First-principles data

BeMg2S3 (Imm2) by DFT-r2SCAN -> ρ_calc 2.16 g/cc, formation energy with respect to competing phases 77 meV atom⁻¹, cohesive energy Ec 4.13 eV per atom